First-principles data

LiTlCl4 (C2/m), 2D form, 2L | HISS | calculated energy gap: 4.03 eV
Ba4FeBi3O12 (Im-3m), neutral O vacancy (next to 2 Bi), 40 atoms per supercell, pure elements as reference | r²SCAN (remark: doubtful) | energy of formation: 2.06 eV
CaAg2S2 (P-3m1), (11-20) surface plane, film thickness 10.3 Å | r²SCAN | VBM depth below vacuum: 4.93 eV
Mn2FeGe (F-43m), (110) surface plane, film thickness 4.0 Å | LDA+SOC | workfunction: 4.60 eV
AuCu4 (C2/m), neutral Au vacancy, cell size N_atoms = 30 | r2SCAN+D3(BJ) | DOS near E_F (about ±0.4 eV): 0.279 states/eV per atom
In4NP3 (Pmm2), Si-for-N substitution, 1-in-4 replacement | r2SCAN+D3(BJ)-ATM | substitutional energy: 0.85 eV
SiGe (P4122), (001) surface, 9.7 Å film, hydrogen-capped | LDA | VBM depth below vacuum: 4.81 eV
AgAlTe2 (silver aluminium telluride) (I-42d), W-for-Ag substitution, 1-in-8 replacement | BLYP (remark: doubtful: a missing or small moment may come from starting with too little spin, or none) | total magnetic moment per cell: 1 Bohr magnetons | highest spin magnetic moment among all atomic sites: 0.584 Bohr magnetons
ScInS2 (P6_3/mmc), (11-20) surface plane, film thickness 7.3 Å | HSE | calculated energy gap: 2.07 eV
Ba2InO3Cl (P4/nmm), (100) surface plane, film thickness 8.4 Å | HSE | calculated E_g^dir: 3.196 eV
Pb3SSe2 (P2_1/m), (100) surface plane, film thickness 14.8 Å | WC | CBM depth below vacuum: 4.09 eV
CaCu2O3 (Pmmn), Sc-for-Ca substitution, 1-in-8 replacement | r2SCAN+SOC (remark: doubtful: it includes the strain energy of another functional's geometry) | substitutional energy: -1.90 eV
CdSnSb2 (I-42d), (110) surface plane, film thickness 13.8 Å | LDA | calculated energy gap: 0.20 eV
SrCaGa4 (F-43m) | r2SCAN+SOC (remark: doubtful) | DOS near E_F (about ±0.4 eV): 0.501 states/eV per atom
LiAlO2 (R3m) | GW (G₀W₀@HSE06) | calculated energy gap: 5.18 eV
TiPt2Al (P4/mmm), (110) surface, 8.0 Å film | r²SCAN | calculated energy gap: 0.00 eV
Na2PdH4 (I4/mmm), (100) surface plane, film thickness 13.1 Å | LAK (remark: doubtful: it includes the strain energy of another functional's geometry) | surface formation energy: 0.39 J/m²
Rh3Sn (I4/mmm) | r2SCAN+rVV10 (remark: doubtful: it includes the strain energy of another functional's geometry) | ΔE_f: -0.29 eV/atom
Ir2Zn2B (P4/mbm) | optB88-vdW | DOS near E_F (about ±0.4 eV): 0.317 states/eV per atom
Ti5Sn3 (P63/mcm), Zr substituting for Ti (15-fold site), 1 in 20 | r2SCAN+SOC | DOS near E_F (about ±0.4 eV): 0.818 states/eV per atom
Ba3TaSn2O9 (P4/mmm) | HSE | DOS near E_F (about ±0.4 eV): 0.065 states/eV per atom
CsCl-type IrAl, Li-for-Al substitution, 1-in-16 replacement | HSE | DOS near E_F (about ±0.4 eV): 0.079 states/eV per atom
KV2Br5Cl (Cm) | GGA-PBEsol | average volume per atom: 29.5 Å³/atom
SrLaGe4 (I-4m2), (100) surface plane, film thickness 11.2 Å | HSE | workfunction: 3.28 eV